{"compound": "BiMnO(AsO4)", "space_group": "P-1", "method": "r2SCAN+U", "average partial charge on bismuth by Bader partitioning [e]": 1.96, "average partial charge on manganese by Bader partitioning [e]": 1.59, "average partial charge on arsenic by Bader partitioning [e]": 2.81, "average partial charge on oxygen by Bader partitioning [e]": -1.27}
{"compound": "MgNi2Ga5", "space_group": "Immm", "method": "r2SCAN", "lightness (L*)": 82, "colour parameter a*": 3, "CIELAB yellow-blue coordinate b*": 5, "C*_ab": 6}